Calculated properties

GaAlN2 (No. 156), -2% uniaxial strain along [1-100]; GLLB-SC; average electron effective mass 0.26 mₑ